Computed values

According to DFT (LDA), Nd-doped rutile TiO2 with 2 Nd replacing Ti and 1 O vacancy per 16 formula units (stress-free P1 cell, most stable atomic arrangement found, axes from the ideal rutile unit cell (a ≤ b)) (remark: not checked against measurements; the rutile cell is partly reconstructed; the rutile cell can't hold a distortion that may lower it; undoped rutile TiO2 comes out much too soft; includes local shifts around the defects) has an average a-axis polar displacement of titanium atoms of 0.047 Å, a mean Ti polar displacement along the b axis of 0.040 Å and an average c-axis polar displacement of titanium atoms of 0.020 Å.

At the r²SCAN+rVV10 level, an anatase TiO2 supercell of 8 formula units with 1 Bi substituting for Ti and 1 F for O (most stable configuration found, fully relaxed cell, Cm symmetry, parent anatase axes a ≤ b) (remark: not checked against measurements; functionals give different space groups; includes local shifts around the defects) shows an average a-axis polar displacement of titanium atoms of 0.021 Å, a mean Ti polar displacement along the b axis of 0.000 Å and an average c-axis polar displacement of titanium atoms of 0.067 Å.

At the DFT (LDA) level, the 4-formula-unit perovskite SrTiO3 cell containing 2 Ta in place of Ti and 1 vacant Sr site (most stable configuration found, fully relaxed, C2 symmetry, pseudocubic a ≤ b ≤ c) (remark: not checked against measurements; omits the quantum motion that keeps real SrTiO3 non-polar; includes local shifts around the defects) shows an average a-axis polar displacement of titanium atoms of 0.000 Å, a mean Ti polar displacement along the b axis of 0.000 Å and an average c-axis polar displacement of titanium atoms of 0.027 Å.

At the DFT (LDA) level, rutile TiO2 with 1 Ti replaced by B and 1 interstitial hydrogen in a supercell of 8 formula units (stress-free P1 cell, most stable atomic arrangement found, axes from the ideal rutile unit cell (a ≤ b)) (remark: not checked against measurements; undoped rutile TiO2 comes out much too soft; includes local shifts around the defects) shows an average a-axis polar displacement of titanium atoms of 0.003 Å, a mean Ti polar displacement along the b axis of 0.032 Å and an average c-axis polar displacement of titanium atoms of 0.068 Å.

According to r²SCAN+rVV10, perovskite BaTiO3 with 1 Mg for Ba in 8 formula units (stress-free, space group P4mm, pseudocubic axes a ≤ b ≤ c) (remark: not checked against measurements; includes local shifts around the defects) has an average a-axis polar displacement of titanium atoms of 0.000 Å, a mean Ti polar displacement along the b axis of 0.000 Å and an average c-axis polar displacement of titanium atoms of 0.234 Å.

According to r²SCAN+rVV10, perovskite SrTiO3 with 2 In for Ti and 1 O vacancy in 4 formula units (lowest arrangement found, stress-free, space group Cm, pseudocubic axes a ≤ b ≤ c) (remark: not checked against measurements; omits the quantum motion that keeps real SrTiO3 non-polar; includes local shifts around the defects) has an average a-axis polar displacement of titanium atoms of 0.000 Å, a mean Ti polar displacement along the b axis of 0.116 Å, an average c-axis polar displacement of titanium atoms of 0.211 Å and an ionic contribution to the polarization based on formal charges of 24.3 μC cm⁻².

At the DFT-PBEsol level, anatase TiO2 with 2 La for Ti and 1 O vacancy in 16 formula units (lowest arrangement found, stress-free, space group P1, the ideal anatase cell's axes a ≤ b) (remark: not checked against measurements; the anatase cell is partly reconstructed; an anion lies between two sites, so this means little; functionals give different space groups; includes local shifts around the defects) shows an average a-axis polar displacement of titanium atoms of 0.005 Å, a mean Ti polar displacement along the b axis of 0.017 Å and an average c-axis polar displacement of titanium atoms of 0.035 Å.

According to DFT-PBEsol, anatase TiO2 with 1 Sr for Ti and 2 interstitial H in 8 formula units (lowest arrangement found, stress-free, space group P2, the ideal anatase cell's axes a ≤ b) (remark: not checked against measurements; includes local shifts around the defects) has an average a-axis polar displacement of titanium atoms of 0.029 Å, a mean Ti polar displacement along the b axis of 0.029 Å, an average c-axis polar displacement of titanium atoms of 0.000 Å and an ionic contribution to the polarization based on formal charges of 3.2 μC cm⁻².

According to DFT-PBEsol, rutile TiO2 with 1 Al for Ti and 1 F for O in 8 formula units (lowest arrangement found, (101) film clamped to the lattice of MoO2, space group P1, the ideal rutile cell's axes) (remark: not checked against measurements; functionals disagree on how polar it is; for one orientation of the dopants; undoped rutile TiO2 comes out much too soft; includes local shifts around the defects) has an average a-axis polar displacement of titanium atoms of 0.022 Å, a mean Ti polar displacement along the b axis of 0.081 Å and an average c-axis polar displacement of titanium atoms of 0.056 Å.

According to DFT-PBEsol, TiO2:Hf (rutile, 1 Hf_Ti in 8 f.u.) ((110) film coherently strained to RuO2, space group P1, ideal rutile axes with a ≤ b) (remark: not checked against measurements; functionals disagree on how polar it is; for one orientation of the dopants; undoped rutile TiO2 comes out much too soft; includes local shifts around the defects) has an average a-axis polar displacement of titanium atoms of 0.023 Å, a mean Ti polar displacement along the b axis of 0.007 Å and an average c-axis polar displacement of titanium atoms of 0.049 Å.

According to r²SCAN+rVV10, perovskite-phase SrTiO3 with 2 interstitial hydrogen and 1 strontium vacancy for every 4 formula units (zero-stress geometry with Cm symmetry, lowest-energy atomic arrangement found, axes chosen so that a_pc ≤ b_pc ≤ c_pc) (remark: not checked against measurements; omits the quantum motion that keeps real SrTiO3 non-polar; includes local shifts around the defects) has an average a-axis polar displacement of titanium atoms of 0.068 Å, a mean Ti polar displacement along the b axis of 0.153 Å and an average c-axis polar displacement of titanium atoms of 0.000 Å.

According to DFT (LDA), (Ta + N)-doped rutile TiO2 (16-f.u. cell, 1 Ti replaced with Ta, 1 O replaced with N) (lowest-energy configuration found, relaxed to zero stress, space group Cm, parent rutile axes with a ≤ b) (remark: not checked against measurements; functionals disagree on how polar it is; undoped rutile TiO2 comes out much too soft; includes local shifts around the defects) has an average a-axis polar displacement of titanium atoms of 0.009 Å, a mean Ti polar displacement along the b axis of 0.009 Å and an average c-axis polar displacement of titanium atoms of 0.000 Å.

At the DFT (LDA) level, the Ruddlesden-Popper phase Sr3Ti2O7 with 1 Hf substituted for Ti in a cell of 2 formula units (stress-free, space group C2, the ideal Ruddlesden-Popper cell's axes a ≤ b) (remark: not checked against measurements; its symmetry isn't settled; includes local shifts around the defects) shows an average a-axis polar displacement of titanium atoms of 0.000 Å, a mean Ti polar displacement along the b axis of 0.000 Å and an average c-axis polar displacement of titanium atoms of 0.008 Å.

According to DFT-PBEsol, BaTiO3 with the perovskite structure (coherent epitaxial (001) film on SrVO3 substrate, space group P4mm, axes a_pc ≤ b_pc) (remark: not checked against measurements) has an average a-axis polar displacement of titanium atoms of 0.000 Å, a mean Ti polar displacement along the b axis of 0.000 Å and an average c-axis polar displacement of titanium atoms of 0.320 Å.

According to DFT-PBEsol, perovskite CaTiO3 with 2 Sn for Ti in 8 formula units (one quasi-random cell, stress-free, space group P21, pseudocubic axes a ≤ b ≤ c) (remark: not checked against measurements; includes local shifts around the defects) has an average a-axis polar displacement of titanium atoms of 0.007 Å, a mean Ti polar displacement along the b axis of 0.000 Å, an average c-axis polar displacement of titanium atoms of 0.000 Å and an ionic contribution to the polarization based on formal charges of 0.3 μC cm⁻².

At the DFT (LDA) level, a (110) superlattice of rutile TiO2 and SiO2 (1 and 3 cation planes in turn, stress-free, space group Pmc21, the ideal rutile cell's axes a ≤ b) (remark: not checked against measurements; undoped rutile TiO2 comes out much too soft) shows an average a-axis polar displacement of titanium atoms of 0.000 Å, a mean Ti polar displacement along the b axis of 0.000 Å, an average c-axis polar displacement of titanium atoms of 0.062 Å and an ionic contribution to the polarization based on formal charges of 5.5 μC cm⁻².

At the DFT-PBEsol level, La/Al co-doped SrTiO3 perovskite (1 La replacing Sr and 1 Al replacing Ti per 4 f.u.) ((001) thin film with 0% in-plane biaxial strain, most stable arrangement tested, P1 phase, a ≤ b in pseudocubic notation) (remark: not checked against measurements; for one orientation of the dopants; omits the quantum motion that keeps real SrTiO3 non-polar; includes local shifts around the defects) shows an average a-axis polar displacement of titanium atoms of 0.004 Å, a mean Ti polar displacement along the b axis of 0.028 Å and an average c-axis polar displacement of titanium atoms of 0.005 Å.

At the DFT-PBEsol level, a perovskite superlattice with SrTiO3 and BaZrO3 layered parallel to the (001) plane (1 and 1 cation planes in turn, stress-free, space group Pc, pseudocubic axes a ≤ b) (remark: not checked against measurements; omits the quantum motion that keeps real SrTiO3 non-polar) shows an average a-axis polar displacement of titanium atoms of 0.142 Å, a mean Ti polar displacement along the b axis of 0.142 Å and an average c-axis polar displacement of titanium atoms of 0.059 Å.

At the r²SCAN+rVV10 level, CaTiO3 with the perovskite structure ((001) film clamped to the lattice of SrMoO3, space group Pmn21, pseudocubic axes a ≤ b) (remark: not checked against measurements) shows an average a-axis polar displacement of titanium atoms of 0.151 Å, a mean Ti polar displacement along the b axis of 0.151 Å and an average c-axis polar displacement of titanium atoms of 0.000 Å.

At the DFT (LDA) level, rutile TiO2 with 2 Sc for Ti and 1 O vacancy in 8 formula units (lowest arrangement found, (101) film clamped to the lattice of RuO2, space group P1, the ideal rutile cell's axes) (remark: not checked against measurements; undoped rutile TiO2 comes out much too soft; includes local shifts around the defects) shows an average a-axis polar displacement of titanium atoms of 0.044 Å, a mean Ti polar displacement along the b axis of 0.042 Å, an average c-axis polar displacement of titanium atoms of 0.000 Å and an ionic contribution to the polarization based on formal charges of 6.1 μC cm⁻².

According to r²SCAN+rVV10, Sr3Ti2O7 in the Ruddlesden-Popper structure with potassium on strontium sites and tantalum on titanium sites (2 K and 2 Ta in 2 formula units) (lowest arrangement found, stress-free, space group C2, the ideal Ruddlesden-Popper cell's axes a ≤ b) (remark: not checked against measurements; includes local shifts around the defects) has an average a-axis polar displacement of titanium atoms of 0.000 Å, a mean Ti polar displacement along the b axis of 0.000 Å, an average c-axis polar displacement of titanium atoms of 0.115 Å and an ionic contribution to the polarization based on formal charges of 11.4 μC cm⁻².

According to DFT-PBEsol, BaTiO3 with the perovskite structure ((001) thin film at a biaxial misfit strain of -1%, Cm symmetry, a ≤ b in pseudocubic notation) (remark: not checked against measurements; functionals give different space groups) has an average a-axis polar displacement of titanium atoms of 0.057 Å, a mean Ti polar displacement along the b axis of 0.057 Å and an average c-axis polar displacement of titanium atoms of 0.153 Å.

According to DFT-PBEsol, Al-doped rutile TiO2 with 2 Al replacing Ti and 1 O vacancy per 16 formula units (lowest arrangement found, (100) film at 0% biaxial strain, space group Cm, the ideal rutile cell's axes) (remark: not checked against measurements; functionals give different space groups; undoped rutile TiO2 comes out much too soft; includes local shifts around the defects) has an average a-axis polar displacement of titanium atoms of 0.036 Å, a mean Ti polar displacement along the b axis of 0.036 Å, an average c-axis polar displacement of titanium atoms of 0.035 Å and an ionic contribution to the polarization based on formal charges of 10.4 μC cm⁻².

According to DFT (LDA), rutile-phase TiO2 containing 1 Al and 1 Ta in place of Ti atoms per 8 formula units ((110) epilayer, 0% biaxial strain, most stable atomic arrangement identified, sp. gr. Cm, ideal rutile crystal axes chosen so that a ≤ b) (remark: not checked against measurements; for one orientation of the dopants; undoped rutile TiO2 comes out much too soft; includes local shifts around the defects) has an average a-axis polar displacement of titanium atoms of 0.017 Å, a mean Ti polar displacement along the b axis of 0.017 Å and an average c-axis polar displacement of titanium atoms of 0.033 Å.

At the DFT (LDA) level, rutile TiO2 with 1 Ti replaced by Y and 1 interstitial lithium in a supercell of 8 formula units (stress-free P1 cell, most stable atomic arrangement found, axes from the ideal rutile unit cell (a ≤ b)) (remark: not checked against measurements; undoped rutile TiO2 comes out much too soft; includes local shifts around the defects) shows an average a-axis polar displacement of titanium atoms of 0.034 Å, a mean Ti polar displacement along the b axis of 0.048 Å and an average c-axis polar displacement of titanium atoms of 0.015 Å.

At the r²SCAN+rVV10 level, SrTiO3 with the perovskite structure (biaxially strained (110) film, ε = 0%, space group R3c, pseudo-cubic frame with a ≤ b) (remark: not checked against measurements; functionals disagree on how polar it is; its symmetry isn't settled; omits the quantum motion that keeps real SrTiO3 non-polar) shows an average a-axis polar displacement of titanium atoms of 0.034 Å, a mean Ti polar displacement along the b axis of 0.035 Å and an average c-axis polar displacement of titanium atoms of 0.032 Å.

According to DFT (LDA), La/Sc co-doped SrTiO3 perovskite (4 La replacing Sr and 4 Sc replacing Ti per 8 f.u.) (one SQS supercell relaxed to zero stress, P1 symmetry, pseudocubic a ≤ b ≤ c) (remark: not checked against measurements; omits the quantum motion that keeps real SrTiO3 non-polar; includes local shifts around the defects) has an average a-axis polar displacement of titanium atoms of 0.037 Å, a mean Ti polar displacement along the b axis of 0.027 Å and an average c-axis polar displacement of titanium atoms of 0.053 Å.

According to DFT (LDA), Sn-doped BaTiO3 perovskite (3 Sn replacing Ti per 8 f.u.) (one fully relaxed SQS supercell, Cm symmetry, a_pc ≤ b_pc ≤ c_pc) (remark: not checked against measurements; includes local shifts around the defects) has an average a-axis polar displacement of titanium atoms of 0.040 Å, a mean Ti polar displacement along the b axis of 0.086 Å and an average c-axis polar displacement of titanium atoms of 0.086 Å.

At the r²SCAN+rVV10 level, Al-doped rutile TiO2 with 2 Al replacing Ti and 1 O vacancy per 8 formula units ((110) epilayer, -2% biaxial strain, most stable atomic arrangement identified, sp. gr. Cm, ideal rutile crystal axes chosen so that a ≤ b) (remark: not checked against measurements; undoped rutile TiO2 comes out much too soft; includes local shifts around the defects) shows an average a-axis polar displacement of titanium atoms of 0.057 Å, a mean Ti polar displacement along the b axis of 0.057 Å, an average c-axis polar displacement of titanium atoms of 0.034 Å and an ionic contribution to the polarization based on formal charges of 17.0 μC cm⁻².

At the r²SCAN+rVV10 level, Hf-doped SrTiO3 perovskite (1 Hf replacing Ti per 4 f.u.) ((110) film coherently strained to SrRuO3, space group P1, pseudocubic axes with a ≤ b) (remark: not checked against measurements; for one orientation of the dopants; omits the quantum motion that keeps real SrTiO3 non-polar; includes local shifts around the defects) shows an average a-axis polar displacement of titanium atoms of 0.046 Å, a mean Ti polar displacement along the b axis of 0.043 Å and an average c-axis polar displacement of titanium atoms of 0.046 Å.

At the r²SCAN+rVV10 level, rutile TiO2 with 1 Sn for Ti in 8 formula units ((101) film clamped to the lattice of MoO2, space group P1, the ideal rutile cell's axes) (remark: not checked against measurements; for one orientation of the dopants; undoped rutile TiO2 comes out much too soft; includes local shifts around the defects) shows an average a-axis polar displacement of titanium atoms of 0.024 Å, a mean Ti polar displacement along the b axis of 0.029 Å and an average c-axis polar displacement of titanium atoms of 0.005 Å.

According to DFT-PBEsol, (La, Sc) co-doped Ruddlesden-Popper Sr2TiO4 (2 La on Sr sites and 2 Sc on Ti sites per 4 formula units) (lowest arrangement found, stress-free, space group Pc, the ideal Ruddlesden-Popper cell's axes a ≤ b) (remark: not checked against measurements; includes local shifts around the defects) has an average a-axis polar displacement of titanium atoms of 0.017 Å, a mean Ti polar displacement along the b axis of 0.017 Å, an average c-axis polar displacement of titanium atoms of 0.078 Å and an ionic contribution to the polarization based on formal charges of 6.3 μC cm⁻².